Calculations on an O atom (bonded to 3 Ga; 3.93 Å from the defect) at interstitial H (charge +1; as a hydroxyl; nearest metals Ga at 2.3 Å, Ga at 2.5 Å, In at 3.2 Å, Ga at 3.4 Å and In at 3.5 Å) in amorphous InGaZnO4 (cooled at 270 K/ps) with r2SCAN (remark: not checked against measurements; a learned potential made the glass; includes a lasting rearrangement of the glass; without the cell's charged background, about 0.2 eV higher per unit of positive charge; with the core hole its sign may differ) yield an initial-state chemical shift of the O 1s binding energy from its mean in the defect-free film of 0.25 eV and an initial-state chemical shift of the O 1s XPS binding energy from the same atom's defect-free value of -0.09 eV.